{"compound": "Ge3 In1 Mg4 Sr2", "space_group": "P-4m2", "method": "r2SCAN", "absolute value of eQV_zz/h at the indium nucleus [MHz]": 387, "highest NQR transition frequency for In [MHz]": 64.5}
{"compound": "ScZrV2O6", "space_group": "P1", "method": "r2SCAN+U", "absolute value of eQV_zz/h at the zirconium nucleus [MHz]": 18.1, "highest NQR transition frequency for Zr [MHz]": 5.36}
{"compound": "α-Sr₂VO₄", "method": "r2SCAN+U", "absolute value of eQV_zz/h at the vanadium nucleus [MHz]": 7.25, "highest NQR transition frequency for V [MHz]": 1.55}
{"compound": "B1 N1 O10 Pb6", "space_group": "Pmmn", "method": "r2SCAN+rVV10", "absolute value of eQV_zz/h at the nitrogen nucleus [MHz]": 0.188, "highest NQR transition frequency for N [MHz]": 0.171}